DFT results

When the reaction O(surface) + 1/2 S2(g) → S(surface) + 1/2 O2(g) on amorphous HfO2 with 5.0 S-for-O substitutions per nm² on its originally clean surface (surface unit cell of 1.20 nm²) is calculated with rev-vdW-DF2//r2SCAN+rVV10 (remark: not checked against measurements; a rebuilt layer, which a real surface needn't reach; one patch of a glass that a learned potential made), the average ΔE of reaction over the coverage range from zero to the present coverage is 1.84 eV. We ran rev-vdW-DF2//r2SCAN+rVV10 on the reaction HCl(g) → Cl(surface) + 1/2 H2(g) on initially bare Cu(111), after adsorbing 9.1 Cl per nm² (0.66 nm² cell) (remark: r2SCAN+rVV10 missed its lab check) and found that its average ΔE of reaction over the coverage range from zero to the present coverage is -0.73 eV. When the reaction HCl(g) → HCl(surface, split or whole) on H-terminated Si(111) (one H per top Si atom) with 0.9 HCl per nm² adsorbed (surface unit cell of 1.15 nm²) is calculated with rev-vdW-DF2//r2SCAN+rVV10 (remark: r2SCAN+rVV10 missed its lab check on metals; a rebuilt layer, which a real surface needn't reach), the average ΔE of reaction over the coverage range from zero to the present coverage is -0.31 eV. When the reaction NH2(surface) + 1/2 Br2(g) → Br(surface) + 1/2 N2(g) + H2(g) on rearranged configuration of a-Si3N4 with surface NH2 and NH after Br-for-NH2 substitution at 1.7 nm⁻² (surface unit cell of 1.16 nm²) is calculated with rev-vdW-DF2//r2SCAN+rVV10 (remark: not checked against measurements; its edge-sharing tetrahedra may be unusually reactive; one patch of a glass that a learned potential made), the average ΔE of reaction over the coverage range from zero to the present coverage is -0.04 eV. We ran rev-vdW-DF2//r2SCAN+rVV10 on the reaction 1/2 Br2(g) → Br(surface) on initially bare Si0.5Ge0.5(100), with buckled dimers (p(2×2)), after adsorbing 6.5 Br per nm² (1.23 nm² cell) (remark: r2SCAN+rVV10 missed its lab check on metals; one random arrangement of the alloy) and found that its average ΔE of reaction over the coverage range from zero to the present coverage is -1.94 eV and its coverage-averaged reaction energy, 4.9 nm⁻² → this coverage is -1.87 eV. When the reaction 1/2 H2(g) → H(surface) on clean Al(111) surface after uptake of 10.9 H atoms/nm² (surface unit cell of 0.83 nm²) is calculated with RPBE//r2SCAN+rVV10 (remark: r2SCAN+rVV10 missed its lab check; a rebuilt layer, which a real surface needn't reach), the average ΔE of reaction over the coverage range from zero to the present coverage is 0.21 eV and the coverage-averaged reaction energy, 7.3 nm⁻² → this coverage is 0.23 eV.